crystal; case; theory; remark; thermodynamic energy threshold E_thr at 0 K [eV]
the gas-phase dissociative electron attachment e⁻ + SiCpMe3 → SiCpMe2 + CH3⁻; -; PBE0-D3(BJ)//ωB97X-D3(BJ); not checked against measurements; 3.85
the gas-phase dissociative ionization e⁻ + MoOF3 → MoF3⁺ + O + 2 e⁻; -; PBE0-D3(BJ)//ωB97X-D3(BJ); not checked against measurements; 15.32
Cl⁺ fragment ion production via e⁻ + SF5Cl → SF5 + Cl⁺ + 2e⁻ in the gas phase; -; r2SCAN-D4//ωB97X-D3(BJ); not checked against measurements; 15.36
gas-phase dissociative ionization e⁻ + Si(OH)3(OEt) → Si(OH)3⁺ + OEt + 2 e⁻; -; B2GP-PLYP-D3(BJ)//ωB97X-D3(BJ); "not checked against measurements; a structure keeps a stray imaginary mode"; 11.97
the gas-phase dissociative electron attachment e⁻ + c-C4HF7 → c-C4F7⁻ + H; parent molecule: heptafluorocyclobutane; PBE0-D3(BJ)//ωB97X-D3(BJ); not checked against measurements; 1.03
gas-phase dissociative ionization e⁻ + Se(iPr)Cl → SeCl⁺ + iPr + 2 e⁻; -; r2SCAN-D4//ωB97X-D3(BJ); not checked against measurements; 11.56
gas-phase dissociative electron attachment e⁻ + Si(O)Me2 → Si(O)Me⁻ + CH3; -; PBE0-D3(BJ)//ωB97X-D3(BJ); not checked against measurements; 1.78
ion-pair production in the gas phase (e + AlH2(SiH3) → AlH(SiH3)⁺ + H⁻ + e); -; ωB97M-V//ωB97X-D3(BJ); not checked against measurements; 9.26
ion-pair production in the gas phase (e + ReO3H → ReO2H⁺ + O⁻ + e); -; CCSD(T)//ωB97X-D3(BJ); "not checked against measurements; some of this molecule's thresholds have a large triples correction"; 14.62
ion-pair production in the gas phase (e + TeOCl2 → TeCl2⁺ + O⁻ + e); -; ωB97M-V//ωB97X-D3(BJ); not checked against measurements; 10.88
gas-phase dissociative electron attachment e⁻ + GeH3(NEtMe) → GeH2(NEtMe) + H⁻; -; B2GP-PLYP-D3(BJ)//ωB97X-D3(BJ); not checked against measurements; 2.77
the gas-phase dissociative electron attachment e⁻ + SnH3(NCO) → SnH3⁻ + NCO; -; CCSD(T)//ωB97X-D3(BJ); not checked against measurements; 2.05